{"formula": "Hf5ZrAl2C2", "sg": "#38", "xc": "DFT-r2SCAN", "ρ [g cm⁻³]": 10.11, "mean NN distance [Å]": 2.401, "cell length a [Å]": 9.053, "length of lattice vector b [Å]": 3.355, "unit cell dimension c [Å]": 11.48, "average bond length from Zr to its 2 closest atoms [Å]": 2.334}
{"formula": "Pt4Ni5", "sg": "#12", "xc": "DFT-r2SCAN", "E_f [eV per atom]": -0.1}
{"formula": "GaAl4PAs4(010)", "sg": "#8", "case": "film thickness 4.0 Å", "xc": "HISS", "conduction band minimum below the vacuum level [eV]": 3.5}
{"formula": "Mg3Sc2Ru", "sg": "#123", "case": "cadmium replacing magnesium (Cd_Mg) (next to 12 Mg), substitution level 1/27", "xc": "DFT (LDA)", "average DOS within approximately ±0.4 eV of the Fermi level [states/eV per atom]": 0.478}
{"formula": "FeCo3Ga2(110)", "sg": "#123", "case": "film thickness 8.0 Å", "xc": "PBEsol+DMFT", "largest paramagnetic-state d-shell local moment at long times [μ_B]": 2.638, "max. d-shell μ_inst [μ_B]": 2.832}
{"formula": "Zr4Ta2C5(110)", "sg": "#12", "case": "film thickness 9.3 Å", "xc": "DFT-r2SCAN", "surface formation energy [J m⁻²]": 2.8}
{"formula": "BaLaNiRuO6(100)", "sg": "#82", "case": "film thickness 8.3 Å", "xc": "r2SCAN+rVV10", "conduction band minimum below the vacuum level [eV]": 4.6}
{"formula": "Y3Pd2Ga3Ge", "sg": "P-62m", "case": "(10-10) surface, 12.7 Å film", "xc": "DFT-PBEsol", "average DOS within approximately ±0.2 eV of the Fermi level [states/eV per atom]": 0.492}
{"formula": "VWAsP", "sg": "Pmn21", "case": "(010) surface, 11.4 Å film", "xc": "DFT-r2SCAN", "surface formation energy [J m⁻²]": 2.1}
{"formula": "La2Pd3Zn6", "sg": "#189", "xc": "DFT-HSE06", "calculated E_g [eV]": 0.0}
{"formula": "Ni5AuSn2", "sg": "#40", "case": "neutral gold monovacancy (V_Au), 48-atom supercell", "xc": "vdW-DF2", "average DOS within approximately ±0.4 eV of the Fermi level [states/eV per atom]": 0.699}
{"formula": "Zr6Ga2Al", "case": "(10-10) film, about 13 Å thick (on the ordered crystal's own axes), with In for the outermost Ga", "xc": "N12", "average DOS within approximately ±0.2 eV of the Fermi level [states/eV per atom]": 1.354}